DFT results

crystal	case	theory	remark	E$_{TS}$(covered) − E$_{TS}$(clean), both relative to the gas phase [eV]
the reaction Ru(C2H5)Cp(CO)2* → Ru(C2H5)(CO)2* + (Cp)* on Ru(10-15) precovered with 8.9 O per nm²	1.69 nm² cell	r2SCAN+rVV10//rev-vdW-DF2	the same calculation in rev-vdW-DF2 missed its lab check on clean surfaces' barriers; the layer has a lower arrangement that the search missed; the layer rearranges into a higher form than its reference, and a lower one may exist; the search may have missed a lower arrangement of the layer; DFT didn't follow the whole path; it binds differently on the clean surface; the clean surface's value is doubtful	2.81
reaction Ir(C2H4)2(Cp)* → Ir(C2H4)2* + (Cp)* on Ir(111) precovered with 1.2 (Cp) per nm²	1.61 nm² surface supercell	rev-vdW-DF2	this method missed its lab check on clean surfaces' barriers; the clean surface's value is doubtful; DFT didn't follow the whole path; it binds differently on the clean surface	0.63